Computed values

Calculations on monoclinic SnIrPtO6 (space group #8) with r²SCAN+rVV10 (remark: doubtful: it includes the strain energy of another functional's geometry) yield a ΔH_mix relative to SnPt2O6 (C2/m) and SnIr2O6 (C2/m) of 3.950 meV atom⁻¹.